Computed values

## USn (Pm-3m, no. 221)
DFT-HSE06 results
volume: 27 Å³/atom

## ScBiO4 (Cmmm, no. 65)
LMBJ results
electron effective mass: 0.37 m_e

## V6C3B (R3, no. 146)
PET-OMAD-S (machine-learned potential) results
volume: 10 Å³/atom

## RbCuC2 (P4/mmm, no. 123)
DFT (LDA) results
shear modulus (Hill average): 17.24 GPa
Young's modulus (Hill average): 45.02 GPa
elastic constant C11: 32.58 GPa
elastic constant C12: 20.09 GPa
elastic constant C13: 0.93 GPa

## K2VBr6 (Fm-3m), spins ferromagnetic
DFT-r2SCAN results
remark: doubtful: it includes the strain energy of another functional's geometry
formation energy: -1.5 eV/atom

## TiV2NiSi2 (R-3m, no. 166)
DFT-PBEsol results
theoretical band gap: 0.0 eV

## K2RuO2F4 (C2/m, no. 12)
DFT-HSE06 results
theoretical band gap: 3.2 eV

## Mn2Fe2CoNi3 (Fmmm)
HSEsol results
remark: doubtful: the cells may differ in a second way, such as a distortion that only some of them made, so their differences needn't come from the stated change
density of states within about 0.4 eV of the Fermi level: 0.230 states/eV per atom
spin polarisation near the Fermi level: -20.51 %
largest spin moment on one atom: 3.926 μB